Computed values

Compound; Symmetry; System; Method; Remark; Surface energy [J/m2]
Ag2CuSn(0 1 0) surface; No. 11; 6.8 Å film; DFT-PBEsol; -; 0.9
LaScAl2O6; Imm2; (100) surface, 10.7 Å film; DFT-PBE; doubtful: the cells may differ in a second way, such as a distortion that only some of them made, so their differences needn't come from the stated change; 1.0
AgCu2(10-10) surface; No. 164; 9.3 Å film; DFT (LDA); doubtful: it includes the strain energy of another functional's geometry; 1.4
SnGeO4; Pmn21; (100) surface, 4.6 Å film; DFT-PBE; -; 1.6